First-principles data

Within r2SCAN, Mn3 Pt1 Ti4 (Pmmm) is found to have an energy of formation of -0.37 eV/atom.
Se1 Te2 Y2 (P-3m1) was studied in HSE06+D3, where its computed band gap equals 1.10 eV.